First-principles data

Task: estimate the LDA result for Sn3CdS4 (P4/mmm, tetragonal) (remark: without LO-TO splitting).
Answer: highest Γ-point phonon frequency 235 1/cm

Q: What does r2SCAN give for Cd2Zn2Se3Te (Pm, monoclinic) (remark: without LO-TO splitting)?
A: The highest Γ-point phonon frequency is 202 1/cm.

Task: estimate the PBEsol result for cubic ZrN (ε_biax = -1.6% in the (111) plane) (remark: without LO-TO splitting).
Answer: highest Γ-point phonon frequency 518 1/cm

Task: estimate the PBEsol result for Ga4SnSb2Te (I-42m) (at 4 GPa) (remark: without LO-TO splitting).
Answer: highest Γ-point phonon frequency 253 1/cm

Task: estimate the MACE-MPA-0 (machine-learned potential) result for Cu2NiNb (P4mm, tetragonal) (remark: doubtful: it relaxed to a cell whose proportions differ from the given one's by over 8%; without LO-TO splitting).
Answer: highest Γ-point phonon frequency 226 1/cm

Task: estimate the EAM (force field) result for Mo2Ta5 (I4/mmm, tetragonal) (remark: without LO-TO splitting).
Answer: highest Γ-point phonon frequency 205 1/cm

Q: What does EAM (force field) give for CoNiTa4 (I422, tetragonal) (remark: without LO-TO splitting)?
A: The highest Γ-point phonon frequency is 303 1/cm.

Task: estimate the SevenNet-l3i5 (machine-learned potential) result for Sn2ZnCrO6 (R3, rhombohedral) (remark: without LO-TO splitting).
Answer: highest Γ-point phonon frequency 543 1/cm

Q: What does PET-MAD-S 1.6 (machine-learned potential) give for Sn2ReTiS8 (C2/m, monoclinic) (remark: without LO-TO splitting)?
A: The highest Γ-point phonon frequency is 386 1/cm.

Q: What does PBEsol give for InCu2 (Cmcm, orthorhombic) (ε_biax = +1% in the (001) plane) (remark: without LO-TO splitting)?
A: The highest Γ-point phonon frequency is 226 1/cm.

Q: What does HSE06 give for HgCd3S2Se2 (R3m, rhombohedral) (shear strain of +2.25% between the [0001] and [11-20] directions) (remark: without LO-TO splitting)?
A: The highest Γ-point phonon frequency is 283 1/cm.

Q: What does PBEsol give for LaSrSi4 (I-4m2, tetragonal) (remark: without LO-TO splitting)?
A: The highest Γ-point phonon frequency is 454 1/cm.

Task: estimate the PET-MAD-S 1.6 (machine-learned potential) result for PbSi5C4Ge2 (P3m1, trigonal) (remark: without LO-TO splitting).
Answer: highest Γ-point phonon frequency 866 1/cm

Q: What does PET-OMAD-S (machine-learned potential) give for In3MgBa (I4mm, tetragonal) (remark: without LO-TO splitting)?
A: The highest Γ-point phonon frequency is 250 1/cm.

Q: What does r2SCAN give for GaAlIn2S4 (Cm, monoclinic) (remark: without LO-TO splitting)?
A: The highest Γ-point phonon frequency is 466 1/cm.

Task: estimate the PBEsol result for AgVSi2 (P4/mmm, tetragonal) (remark: without LO-TO splitting).
Answer: highest Γ-point phonon frequency 357 1/cm

Q: What does rVV10 give for SnO (Pca21, orthorhombic) (under an applied pressure of 2 GPa) (remark: without LO-TO splitting)?
A: The highest Γ-point phonon frequency is 475 1/cm.

Q: What does r2SCAN give for Ti2VSiC4 (P3m1, trigonal) (under uniaxial strain of -0.5% in the [11-20] direction) (remark: without LO-TO splitting)?
A: The highest Γ-point phonon frequency is 789 1/cm.

Task: estimate the PET-OMat-S (machine-learned potential) result for AuLaS2 (P21/m, monoclinic) (remark: without LO-TO splitting).
Answer: highest Γ-point phonon frequency 374 1/cm

Task: estimate the PET-OMAD-S (machine-learned potential) result for LiBeP (F-43m) (remark: without LO-TO splitting).
Answer: highest Γ-point phonon frequency 475 1/cm

Task: estimate the r2SCAN result for WSi (P4/nmm, tetragonal) (under uniaxial strain of +2% in the [100] direction) (remark: without LO-TO splitting).
Answer: highest Γ-point phonon frequency 387 1/cm

Task: estimate the HISS result for Ag3HfS4 (P-43m, cubic) (remark: without LO-TO splitting).
Answer: highest Γ-point phonon frequency 388 1/cm

Q: What does HSE06+D3(BJ) give for AcF2I (P-3m1, trigonal) (under uniaxial strain of -2.4% in the [1-100] direction) (remark: without LO-TO splitting)?
A: The highest Γ-point phonon frequency is 353 1/cm.

Task: estimate the r²SCAN+D3(BJ) result for BaO4Br2 (Ccce, orthorhombic) (remark: without LO-TO splitting).
Answer: highest Γ-point phonon frequency 749 1/cm

Q: What does PBEsol give for Mo3TaTi2 (Cmmm, orthorhombic) (remark: without LO-TO splitting)?
A: The highest Γ-point phonon frequency is 259 1/cm.

Task: estimate the PBEsol result for Cu2YAs2 (P-3m1, trigonal) (remark: without LO-TO splitting).
Answer: highest Γ-point phonon frequency 229 1/cm

Q: What does r2SCAN give for NaNO2 (Imm2, orthorhombic) (remark: without LO-TO splitting)?
A: The highest Γ-point phonon frequency is 1367 1/cm.
Experiment gives it a highest zone-centre phonon of 1320 cm⁻¹ (ferroelectric, 298 K, nu1 internal mode, A1; only TO frequencies listed).

Task: estimate the r2SCAN result for NiFeHf4 (P4/mmm, tetragonal) (remark: without LO-TO splitting).
Answer: highest Γ-point phonon frequency 187 1/cm

Q: What does r2SCAN give for BiInVF6 (P3, trigonal) (remark: without LO-TO splitting)?
A: The highest Γ-point phonon frequency is 399 1/cm.

Q: What does r2SCAN give for ScRbTe2 (R-3m, rhombohedral) (under uniaxial strain of -1% in the [1-100] direction) (remark: without LO-TO splitting)?
A: The highest Γ-point phonon frequency is 237 1/cm.

Q: What does MACE-MPA-0 (machine-learned potential) give for Al2Tl2OSe3 (P3m1) (remark: without LO-TO splitting)?
A: The highest Γ-point phonon frequency is 344 1/cm.

Task: estimate the HSE06 result for SnLaC (P4/nmm, tetragonal) (remark: without LO-TO splitting).
Answer: highest Γ-point phonon frequency 497 1/cm